{"compound": "SiSiSi adsorbed on Ir(111)", "method": "rev-vdW-DF2", "remark": "an adsorbate's atoms are at most weakly bonded to each other; some starts fell apart, so it may be short-lived", "net Bader charge on the adsorbate [e]": 2.57, "work function change on adsorption (one adsorbate per 1.03 nm²) [eV]": -0.37, "highest harmonic wavenumber of the adsorbate [cm-1]": 328}
{"compound": "XeF2 adsorbed on bare anatase TiO2(101)", "system": "coverage 0.86 per nm², reacted: split into Xe (unbound) and 2 × F (on Ti), 2 Xe-F bonds opened", "method": "rev-vdW-DF2//r2SCAN+rVV10", "remark": "not checked against measurements; other products may be lower", "reactive adsorption energy from the gas (negative if exothermic) [eV]": -1.57}